DFT results

- a single W adatom on Al(111) with Zr in a quarter of its top layer: r2SCAN+rVV10 (remark: not checked against measurements; the adatom is only metastable, as it can enter the surface; the search for paths was incomplete; the adatom is metastable, as it's lower once it enters or rearranges the surface; a saddle lies slightly off the traced path; functionals disagree on its spin; the added element's arrangement is assumed) surface exchange barrier 0.082 eV